Task: estimate the DFT-LDA result for γ′-Fe₄C (+3% (001) biaxial strain).
Answer: magnetization M 1.63 μ_B/atom

Q: What does PBE+D3(BJ) give for Cu₂Cl₃ (R-3c)?
A: The magnetization M is 0.20 μ_B/atom.

Q: What does AM05 give for MnCoTe2 (Pmma) (-1% biaxial strain in the (001) plane)?
A: The magnetization M is 0.60 μ_B/atom.

Task: estimate the r2SCAN+rVV10 result for L12 Fe₃Pd.
Answer: magnetization M 2.25 μ_B/atom

Q: What does HSE06 hybrid DFT give for Pb₂TiRuO₆ (I4/m) (+0.8% uniaxial strain parallel to [001])?
A: The magnetization M is 0.20 μ_B/atom.

Task: estimate the DFT (PBE) result for NbTi₃O₈ (C222).
Answer: magnetization M 0.03 μ_B/atom

Task: estimate the DFT (PBE) result for Fe3NiSb12 (R-3).
Answer: magnetization M 0.12 μ_B/atom

Q: What does DFT (PBE) give for Mn2OSe (C2) (on the lattice of Cu2OSe)?
A: The magnetization M is 1.59 μ_B/atom.

Q: What does DFT (PBEsol) give for HfWV2O8 (Cmm2)?
A: The magnetization M is 0.33 μ_B/atom.

Task: estimate the DFT-LDA result for MnGe₃S₂Se₂ (Imm2).
Answer: magnetization M 0.62 μ_B/atom

Q: What does r2SCAN meta-GGA give for CrNiTe₂ (P-3m1) (remark: doubtful)?
A: The magnetization M is 0.59 μ_B/atom.

Q: What does LAK give for MoO2 (P42/mnm) (on the lattice of PbO2)?
A: The magnetization M is 0.67 μ_B/atom.

Q: What does HSE06 hybrid DFT give for manganese disulfide (MnS₂) (Fd-3m)?
A: The magnetization M is 1.00 μ_B/atom.

Task: estimate the WC result for NaBiRu₂O₆ (R3).
Answer: magnetization M 0.36 μ_B/atom

Q: What does DFT (PBE) give for Sr₃Ni₂O₅ (Immm) (-2.4% (100) biaxial strain)?
A: The magnetization M is 0.03 μ_B/atom.

Task: estimate the LDA (VWN) result for Ba₂RuNbO₆ (P4/mmm) (-1.5% (110) biaxial strain).
Answer: magnetization M 0.00 μ_B/atom

Task: estimate the HSE06 hybrid DFT result for Ca2TiMnO6 (Fm-3m) (on the lattice of Sr2TiMnO6).
Answer: magnetization M 0.30 μ_B/atom

Q: What does DFT-LDA give for CaZnFe₄O₈ (R3m) (-4.5% uniaxial strain parallel to [1-100]) (remark: doubtful: the cells may differ in a second way, such as a distortion that only some of them made, so their differences needn't come from the stated change)?
A: The magnetization M is 0.55 μ_B/atom.

Task: estimate the DFT (PBE) result for B20 manganese monosilicide (P2₁3).
Answer: magnetization M 0.47 μ_B/atom
Experiment gives it a saturation moment per atom of 0.2 μB (below Curie temperature).

Task: estimate the PBE+U result for NaMnF5 (C2/c).
Answer: magnetization M 0.43 μ_B/atom

Q: What does PW91 give for TiV2RuO6 (R3) (+1% biaxial strain in the (0001) plane)?
A: The magnetization M is 0.40 μ_B/atom.

Q: What does AM05 give for Fe₃Ir₄Ni₂Si₃ (P-3m1)?
A: The magnetization M is 0.86 μ_B/atom.

Q: What does DFT (PBE) give for MnFe₂Co (C2/m) (ε = -3.6% along [100], all other strain components zero)?
A: The magnetization M is 1.99 μ_B/atom.

Task: estimate the DFT (PBEsol) result for Mn₂SO₄ (P2/c).
Answer: magnetization M 1.43 μ_B/atom

Task: estimate the PBEsol+U result for BaSrNiWO₆ (F-43m) (-0.8% uniaxial strain parallel to [001]).
Answer: magnetization M 0.20 μ_B/atom

Task: estimate the DFT-LDA result for Ni₄SiPd₃ (Pm) (ferromagnetic).
Answer: magnetization M 0.01 μ_B/atom

Task: estimate the DFT (PBE) result for V2HfCN2 (I4/mmm) (on the lattice of Zr2HfCN2).
Answer: magnetization M 0.48 μ_B/atom

Task: estimate the DFT-LDA result for Fe₃Pt₂Pd₃ (P-4m2).
Answer: magnetization M 1.31 μ_B/atom

Task: estimate the DFT (PBE) result for FeNi (Pm-3m).
Answer: magnetization M 1.76 μ_B/atom
In the lab, Fe0.5Ni0.5 (alloy, Fm-3m) shows a saturation moment per atom of 1.56 μB (single crystal, 300 K, disordered, volume magnetization).

Task: estimate the r2SCAN meta-GGA result for KV₂F₇ (Cmmm).
Answer: magnetization M 0.00 μ_B/atom

Q: What does DFT (PBEsol) give for Eu₂CdZn (P4/mmm) (under an applied pressure of 3 GPa)?
A: The magnetization M is 3.49 μ_B/atom.

Q: What does vdW-DF-cx give for CoAgNi (P3m1) (remark: doubtful)?
A: The magnetization M is 0.00 μ_B/atom.